Calculated properties

rev-vdW-DF2 gives CH3CH2I(ads) → CH3CHI(ads) + H(ads) on Ru(0001) at a CO precoverage of 9.8 nm⁻² (surface cell area 1.02 nm²) (remark: this method missed its lab check on clean surfaces' barriers; any barrier to entering the layer is left out; further bonds break past the saddle) a transition-state level on the energy profile, with the gas-phase reactant as zero of -0.20 eV.
r²SCAN+rVV10//rev-vdW-DF2 gives CO* decomposition to C* and O* over iodine-covered Mo(110) (6.2 I adatoms per nm²) (surface cell area 1.12 nm²) (remark: the same calculation in rev-vdW-DF2 missed its lab check on clean surfaces' barriers; the barrier may be too high, as the path starts above the reactants' lowest state; any barrier to entering the layer is left out) a transition-state level on the energy profile, with the gas-phase reactant as zero of -0.61 eV.